* Mn3Mo (Immm), -1.6% biaxial strain in the (001) plane: PBEsol (remark: without LO-TO splitting) highest zone-center phonon 298 cm⁻¹
* Al2Co3Ge (Cmmm, no. 65): PET-OMat-S (machine-learned potential) (remark: without LO-TO splitting) highest zone-center phonon 359 cm⁻¹